Computed values

MACE-MPA-0 (machine-learned potential) predicts that Pt$_{2}$NiRu$_{5}$ (space group C2/m) has a Voigt–Reuss–Hill shear modulus of 158.5 GPa, an isotropic Young's modulus in the Voigt–Reuss–Hill (VRH) scheme of 405.0 GPa, a highest zone-center phonon frequency of the computed cell of 191.9 cm^-1, a mixing enthalpy with respect to C2/m Ru$_{5}$Pt$_{3}$ and C2/m Ru$_{5}$Ni$_{3}$ of 4.375 meV/atom, a ν$_{VRH}$ of 0.278 and a v$_{L}$ (polycrystal) of 6.031 km s⁻¹.

MEAM (force field) gives Co2Ni4Al9 (space group R3) a Voigt–Reuss–Hill shear modulus of 56.81 GPa, an isotropic Young's modulus in the Voigt–Reuss–Hill (VRH) scheme of 146.9 GPa, a highest zone-center phonon frequency of the computed cell of 475.4 cm^-1, a mixing enthalpy with respect to P$\bar{3}$m1 Co$_{2}$Al$_{3}$ and P$\bar{3}$m1 Ni$_{2}$Al$_{3}$ of 26.42 meV/atom, a ν$_{VRH}$ of 0.293 and a v$_{L}$ (polycrystal) of 6.407 km s⁻¹.

PBEsol predicts that SrCaCr2O8 (space group I-4m2) has a Voigt–Reuss–Hill shear modulus of 24.35 GPa, an isotropic Young's modulus in the Voigt–Reuss–Hill (VRH) scheme of 65.42 GPa, an elastic stiffness constant C$_{11}$ of 128.0 GPa, an elastic stiffness constant C$_{12}$ of 19.02 GPa and an elastic stiffness constant C$_{13}$ of 41.80 GPa.

r2SCAN gives SnAgCsCl$_{6}$ (space group P312) a Voigt–Reuss–Hill shear modulus of 4.11 GPa, an isotropic Young's modulus in the Voigt–Reuss–Hill (VRH) scheme of 11.24 GPa, an elastic stiffness constant C$_{11}$ of 23.37 GPa, an elastic stiffness constant C$_{12}$ of 15.22 GPa and an elastic stiffness constant C$_{13}$ of 9.91 GPa.

rigid-ion Morse (force field) gives BaLi$_{2}$O$_{2}$ (space group P$\bar{3}$m1) a Voigt–Reuss–Hill shear modulus of 31.95 GPa, an isotropic Young's modulus in the Voigt–Reuss–Hill (VRH) scheme of 82.76 GPa, an elastic stiffness constant C$_{11}$ of 88.45 GPa, an elastic stiffness constant C$_{12}$ of 41.97 GPa, an elastic stiffness constant C$_{13}$ of 51.96 GPa and an elastic stiffness constant C$_{33}$ of 168.4 GPa.

PET-OMAD-S (machine-learned potential) predicts that MoTa$_{4}$C$_{4}$ (space group I4/m) has a Voigt–Reuss–Hill shear modulus of 149.0 GPa, an isotropic Young's modulus in the Voigt–Reuss–Hill (VRH) scheme of 378.4 GPa, an elastic stiffness constant C$_{11}$ of 485.6 GPa, an elastic stiffness constant C$_{12}$ of 201.7 GPa, an elastic stiffness constant C$_{13}$ of 113.8 GPa and an elastic stiffness constant C$_{33}$ of 638.7 GPa.

r2SCAN predicts that GaAl$_{3}$La$_{4}$O$_{12}$ (space group P$\bar{1}$) (remark: doubtful: the cell is unstable against strain in DFT) has a Voigt–Reuss–Hill shear modulus of 89.58 GPa, an isotropic Young's modulus in the Voigt–Reuss–Hill (VRH) scheme of 233.4 GPa, a ν$_{VRH}$ of 0.303, a v$_{L}$ (polycrystal) of 6.873 km s⁻¹, a polycrystalline transverse sound velocity of 3.656 km s⁻¹ and a Debye temperature from elastic constants of 544.8 K.

PET-OMat-S (machine-learned potential) gives Au$_{2}$Nb (space group I4/mmm) a Voigt–Reuss–Hill shear modulus of 47.42 GPa, an isotropic Young's modulus in the Voigt–Reuss–Hill (VRH) scheme of 128.7 GPa, an elastic stiffness constant C$_{11}$ of 212.8 GPa, an elastic stiffness constant C$_{12}$ of 101.5 GPa, an elastic stiffness constant C$_{13}$ of 131.3 GPa and an elastic stiffness constant C$_{33}$ of 191.3 GPa.

PET-MAD-S 1.6 (machine-learned potential) gives AuNa$_{2}$Rb$_{3}$Sb$_{2}$ (space group R$\bar{3}$m) a Voigt–Reuss–Hill shear modulus of 9.51 GPa, an isotropic Young's modulus in the Voigt–Reuss–Hill (VRH) scheme of 24.48 GPa, an elastic stiffness constant C$_{11}$ of 33.91 GPa, an elastic stiffness constant C$_{12}$ of 13.33 GPa, an elastic stiffness constant C$_{13}$ of 8.55 GPa and an elastic stiffness constant C$_{33}$ of 43.83 GPa.

PET-OMat-S (machine-learned potential) gives NiMn$_{5}$Pd$_{2}$Pt$_{4}$Fe$_{4}$ (space group P2/m) (remark: not the ground state) a Voigt–Reuss–Hill shear modulus of 73.45 GPa, an isotropic Young's modulus in the Voigt–Reuss–Hill (VRH) scheme of 188.4 GPa, a highest zone-center phonon frequency of the computed cell of 264.7 cm^-1, a mixing enthalpy with respect to C2/m Fe$_{2}$Pt$_{2}$PdNi$_{3}$ and C2/m Fe$_{2}$Pt$_{2}$PdMn$_{3}$ of -31.61 meV/atom, a ν$_{VRH}$ of 0.282 and a v$_{L}$ (polycrystal) of 4.536 km s⁻¹.

PBEsol predicts that SrLiSb (space group P4/nmm) has a Voigt–Reuss–Hill shear modulus of 25.33 GPa, an isotropic Young's modulus in the Voigt–Reuss–Hill (VRH) scheme of 61.49 GPa, an elastic stiffness constant C$_{11}$ of 77.24 GPa, an elastic stiffness constant C$_{12}$ of 14.28 GPa, an elastic stiffness constant C$_{13}$ of 23.93 GPa and an elastic stiffness constant C$_{33}$ of 47.75 GPa.

SevenNet-l3i5 (machine-learned potential) gives KCsO$_{8}$Cl$_{2}$ (space group R$\bar{3}$m) a Voigt–Reuss–Hill shear modulus of 4.21 GPa, an isotropic Young's modulus in the Voigt–Reuss–Hill (VRH) scheme of 11.36 GPa, an elastic stiffness constant C$_{11}$ of 20.57 GPa, an elastic stiffness constant C$_{12}$ of 10.58 GPa, an elastic stiffness constant C$_{13}$ of 10.89 GPa and an elastic stiffness constant C$_{33}$ of 12.41 GPa.

r2SCAN gives half-Heusler IrHfAs a Voigt–Reuss–Hill shear modulus of 65.56 GPa, an isotropic Young's modulus in the Voigt–Reuss–Hill (VRH) scheme of 175.2 GPa, an elastic stiffness constant C$_{11}$ of 248.2 GPa, an elastic stiffness constant C$_{12}$ of 142.7 GPa, an elastic stiffness constant C$_{44}$ of 75.81 GPa and a ν$_{VRH}$ of 0.336.

SevenNet-l3i5 (machine-learned potential) gives PdNiPt$_{2}$Zr$_{4}$ (space group Pm) a Voigt–Reuss–Hill shear modulus of 25.55 GPa, an isotropic Young's modulus in the Voigt–Reuss–Hill (VRH) scheme of 72.39 GPa, a highest zone-center phonon frequency of the computed cell of 210.2 cm^-1, a mixing enthalpy with respect to Pmn21 Zr$_{2}$PtPd and Pmn21 Zr$_{2}$PtNi of -8.445 meV/atom, a ν$_{VRH}$ of 0.416 and a v$_{L}$ (polycrystal) of 4.192 km s⁻¹.

MACE-MPA-0 (machine-learned potential) gives MnTi$_{3}$La$_{2}$B$_{4}$ (space group C222) a Voigt–Reuss–Hill shear modulus of 29.93 GPa, an isotropic Young's modulus in the Voigt–Reuss–Hill (VRH) scheme of 78.40 GPa, a highest zone-center phonon frequency of the computed cell of 474.7 cm^-1, a mixing enthalpy with respect to I4/mmm LaMn$_{2}$B$_{2}$ and I4/mmm LaTi$_{2}$B$_{2}$ of 35.63 meV/atom, a ν$_{VRH}$ of 0.310 and a v$_{L}$ (polycrystal) of 4.445 km s⁻¹.

PBEsol predicts that Cd3AlGa2Bi3Te3 (space group Cm) has a Voigt–Reuss–Hill shear modulus of 18.06 GPa, an isotropic Young's modulus in the Voigt–Reuss–Hill (VRH) scheme of 47.27 GPa, a highest zone-center phonon frequency of the computed cell of 285.7 cm^-1, a mixing enthalpy with respect to R3m CdAlBiTe and R3m CdGaBiTe of 1.101 meV/atom, a ν$_{VRH}$ of 0.309 and a v$_{L}$ (polycrystal) of 3.203 km s⁻¹.